First-principles data

When an extra Sr atom in amorphous AlN (charge 0, mean over cells' lowest sites) is calculated with DFT (r2SCAN) (remark: this method missed its lab check; a learned potential made the glass), the first-neighbour distance of the Sr atom is 2.38 Å.